Within AM05, ordered Ta₀.₅Nb₀.₅Co₃ in Fm3̄m is found to have a density of states N(E) averaged over approximately EF ± 0.2 eV of 1.029 states/eV per atom. Within HSE06, Ti2Cr in Cmcm is found to have a density of states N(E) averaged over approximately EF ± 0.2 eV of 0.863 states/eV per atom. Within HSE06, CuAgSn in P4/nmm (constrained to the CuInSn lattice) is found to have a density of states N(E) averaged over approximately EF ± 0.2 eV of 0.345 states/eV per atom. Within r2SCAN+SOC, Pt₂B in P6₃/mmc ((0001)-plane biaxial strain: +2.25%) is found to have a density of states N(E) averaged over approximately EF ± 0.2 eV of 0.517 states/eV per atom and a direction-averaged in-plane stress σip (positive for tension) of 6.750 GPa. TaWMo₂N₄ in P3̄m1 (P = 6 GPa) was studied in HSE06, where its density of states N(E) averaged over approximately EF ± 0.2 eV equals 0.268 states/eV per atom. Mg2ZrLi in P4/mmm was studied in LDA, where its density of states N(E) averaged over approximately EF ± 0.2 eV equals 0.740 states/eV per atom and its avg. Fermi velocity vF equals 4.256 10⁵ m/s. Within MS-PBEl, HfTaCu in P4/nmm is found to have a density of states N(E) averaged over approximately EF ± 0.2 eV of 0.794 states/eV per atom. Sr₄As in Pm3̄m was studied in HISS+SOC (remark: doubtful: the average over energy may be far from the value at the Fermi level itself, and can even change the other way), where its density of states N(E) averaged over approximately EF ± 0.2 eV equals 1.097 states/eV per atom. ScZr₂Zn₆ in P6/mmm was studied in LAK, where its density of states N(E) averaged over approximately EF ± 0.2 eV equals 0.574 states/eV per atom. Ta₃Mo₄ in R3̄m was studied in mBEEF, where its density of states N(E) averaged over approximately EF ± 0.2 eV equals 0.470 states/eV per atom. Ru₂CuAl₃ in Amm2 was studied in r2SCAN, where its density of states N(E) averaged over approximately EF ± 0.2 eV equals 0.398 states/eV per atom, its free-carrier plasma energy averaged over all directions equals 4.503 eV and its (ρλ)_avg over directions equals 13.42 10⁻¹⁶ Ω m². Within vdW-DF3-opt1, Zr₂GeAsTe₂ in P4̄m2 is found to have a density of states N(E) averaged over approximately EF ± 0.2 eV of 0.311 states/eV per atom. Within r2SCAN+rVV10, Y4RuCo in I422 is found to have a density of states N(E) averaged over approximately EF ± 0.2 eV of 1.042 states/eV per atom. Within WC, HfZrO in P3m1 (+3.6% shear strain between [0001] and [1-100]) is found to have a density of states N(E) averaged over approximately EF ± 0.2 eV of 0.285 states/eV per atom and an avg. Fermi velocity vF of 5.397 10⁵ m/s. Within PBEsol, CaLaPd₂As₂ in P3̄m1 (remark: doubtful: the average over energy may be far from the value at the Fermi level itself, and can even change the other way) is found to have a density of states N(E) averaged over approximately EF ± 0.2 eV of 0.321 states/eV per atom. Within r2SCAN, WMo₂ in Cmmm is found to have a density of states N(E) averaged over approximately EF ± 0.2 eV of 0.493 states/eV per atom, a free-carrier plasma energy averaged over all directions of 7.591 eV and a (ρλ)_avg over directions of 7.249 10⁻¹⁶ Ω m².